DFT results

amorphous ternary oxide containing indium and zinc in a mole ratio of 1 to 3, Zn atom (neighbours O at 1.96, 2.01 and 2.03 Å; H at 1.67 Å; nearest metal Zn at 2.83 Å; 1.67 Å from the defect) at an O vacancy holding one H (charge +1; as H on metal; the missing O was bonded to 1 In and 3 Zn; nearest metals Zn at 1.9 Å, Zn at 1.9 Å, Zn at 2.5 Å, In at 2.7 Å and In at 3.3 Å) by r²SCAN (remark: not checked against measurements; a learned potential made the glass; the structure isn't a minimum in HSE06; without the cell's charged background, about 0.2 eV higher per unit of positive charge; with the core hole its sign may differ) => initial-state Zn 1s binding-energy shift (relative to its element's mean in the defect-free film) 0.74 eV, initial-state Zn 1s binding-energy shift (relative to the same atom without the defect) 0.66 eV
bare Cu(111), surface Cu atom (bonded to 9 Cu, and to Ge of the adsorbate; level with the adsorbate-free surface's top heavy atom; one of 2 alike) beside intact adsorbed Ge2H6, coverage 1.14 per nm² by r2SCAN+rVV10 (remark: partly dissociated, with a bond stretched by over 18%; at best metastable, as a reacted form is lower) => shortest bond length Cu-Cu 2.48 Å, longest bond length Cu-Cu 2.57 Å, bond length Cu-Ge (to the adsorbate) 2.86 Å
reaction cyclo[C(CH)CHCHCHCH]* → cyclo[CCHCHCHCH]* + CH* on Ni-terminated δ-Ni2Si(100) (axes b < a < c) by rev-vdW-DF2 (remark: this method missed its lab check) => activation barrier from the adsorbed reactant 1.98 eV
MoBr$_{2}$(ads) → MoBr(ads) + Br(ads) on the Mo(321) surface by harmonic transition-state theory on RPBE//rev-vdW-DF2 => log10 of the forward rate constant in s⁻¹ (200 °C) 11.9, log10 of the forward rate constant in s⁻¹ (300 °C) 12.0, log10 of the forward rate constant in s⁻¹ (400 °C) 12.0, log10 of the backward rate constant in s⁻¹ (300 °C, per site at unit coverages) 8.2
product-complex minimum on the gas-phase potential energy surface for the protolysis TaF$_{5}$ + HI → TaF$_{4}$I + HF, singlet by ωB97M-V//ωB97X-D3(BJ) (remark: not checked against measurements) => enthalpy at 298 K relative to the separated reactants 17.0 kJ/mol
SiO$_{2}$ on strained Si$_{0.75}$Ge$_{0.25}$(001), lattice-matched in-plane to Si, Si dangling bond (backed by two Si and one Ge, a centre of the Pb family) near the interface, 0.9 Å into the Si0.75Ge0.25 from interface 1, total charge -1, reaction: Si-H → H in one of that atom's back bonds by r²SCAN (remark: one path at one site in one model; a carrier stays in the bands, so the reacting atoms have another charge; the same calculation in HSE06 missed its lab check) => forward barrier 1.72 eV, reverse barrier 0.05 eV, reaction energy (final less initial state) 1.67 eV
clean Ru(0001), C atom (bonded to 3 H and Hf; one of 2 alike) of intact adsorbed HfCp2Me2, coverage 0.99 per nm² by PBEsol ΔSCF on r2SCAN+rVV10 geometries (remark: not checked against measurements; at best metastable, as a reacted form is lower; the hole is probably overscreened in this small cell; a charge-transfer final state, so the main line may lie higher) => core-level C 1s binding-energy shift (relative to C bonded to 3 H and Hf in gaseous HfCp2Me2, after adding the adsorbate-free surface's work function) 0.24 eV
3C-silicon carbide, boron-for-carbon substitution, 3C polytype, charge 0, spin 1/2, about C1 symmetry, nucleus: Si with 3 C at 1.89 to 1.90 Å and 1 B at 1.92 Å, 1.92 Å from the atom with the most spin by PBEsol on HSE06 geometries => net spin on the atom (in its Voronoi cell) 0.006 electrons
FE BaTiO$_{3}$ (tetragonal, P4mm, (001) orientation) contacted on both sides by TiN(001) electrodes shorted together, 16 cation planes thick, ending in TiO2 below and BaO above, rock-salt TiN strained to fit the film, abrupt single-domain model, at the top electrode by PBEsol with a finer k-mesh on r2SCAN+rVV10 geometries (remark: the same calculation in r2SCAN+rVV10 missed its lab check; the electrode is strained by up to 6.1%; carriers spilled into the film in r2SCAN+rVV10, so barriers and fields reflect a pinned band edge, not the interface; rough, as the potential in the film isn't linear; includes any change in the interface's bonding) => change in the electron barrier on polarization switching (pointing away from the electrode minus toward it) -0.36 eV
amorphous mixed oxide of indium, gallium and zinc in the atomic proportions 1:2:1, In atom (with a share of the trapped electrons; neighbours O at 2.10, 2.16 and 2.35 Å; nearest metal Zn at 2.76 Å; 2.58 Å from the defect) at interstitial H (charge -1; as a hydroxyl; nearest metals Ga at 2.4 Å, Zn at 2.5 Å, Zn at 2.5 Å, In at 2.6 Å and Ga at 2.8 Å) by r²SCAN (remark: not checked against measurements; a learned potential made the glass; metals trap two of the electrons, and in HSE06 such forms are almost never as stable as charge +1; without the cell's charged background, about 0.2 eV higher per unit of positive charge; with the core hole its sign may differ) => initial-state In 1s binding-energy shift (relative to its element's mean in the defect-free film) 0.22 eV, initial-state In 1s binding-energy shift (relative to the same atom without the defect) 0.18 eV
Si (silicon), substitutional iron atom, in its lowest form at each charge by DD-r2SCAN => lowest principal value of the elastic dipole (positive if it expands the crystal) (charge +1, Fermi level at the valence band top) -1.8 eV, middle principal value of the elastic dipole (positive if it expands the crystal) (charge +1, Fermi level at the valence band top) -1.8 eV, highest principal value of the elastic dipole (positive if it expands the crystal) (charge +1, Fermi level at the valence band top) 5.6 eV
WSi2 (space group I4/mmm), randomly placed interstitial C atoms, 12.2 per 100 lattice sites, atoms at rest, averaged over directions by LDA + Kubo-Greenwood on PBEsol geometries (remark: not checked against measurements; the true value may be far higher, owing to localization; the host has few or slow carriers, so it may be off severalfold; the interstitials may not be on their most stable site; another site could change it twofold or more; a cell changed shape, which a film might not allow) => residual resistivity 393 μΩ cm, residual resistivity per defect concentration 32 μΩ cm per % of sites